First-principles data

r²SCAN gives an O atom (bonded to 1 In, 1 Ga and 1 Zn; to 1 In and 2 Ga without the defect; 1.82 Å from the defect) at an O vacancy (charge +2; the missing O was bonded to 1 Ga and 2 Zn; nearest metals Zn at 1.9 Å, Zn at 2.0 Å, Ga at 2.2 Å, Zn at 3.3 Å and Ga at 3.5 Å) in amorphous InGaZnO4 of low density (5.24 g/cm³) (remark: not checked against measurements; a learned potential made the glass; without the cell's charged background, about 0.2 eV higher per unit of positive charge; with the core hole its sign may differ) an initial-state O 1s core-level shift (CLS) from the mean O binding energy in the defect-free film of -0.37 eV and a change in the atom's initial-state O 1s binding energy on introducing the defect of 0.20 eV.